{"formula": "C vacancy near the interface of SiO2 on 4H-SiC(11-20)", "case": "in 4H-SiC, 3.8 Å from interface 2, site coordinated by 4 Si", "xc": "TASK", "remark": "one site in one model; includes a wider rearrangement of the stack; the carrier is trapped on other atoms nearby; the same calculation in HSE06 missed its lab check", "(0/-2) charge transition level above the VBM of 4H-SiC [eV]": 2.47}